Simulation summary

Al3V3N8 (P-6), +2.25% shear, axes [1-100] and [0001]
functional: PET-OMat-S (machine-learned potential)
strain-induced change in total energy: 0.840 meV/atom
shear stress component: 0.957 GPa

ordered Hf0.25Zr0.75Se2 (R-3m), +5.4% shear, axes [0001] and [1-100]
functional: DFT (PBEsol)
N(E) within ~0.4 eV of EF: 0.370 states/eV per atom
strain-induced change in total energy: 3.827 meV/atom
shear stress component: 1.147 GPa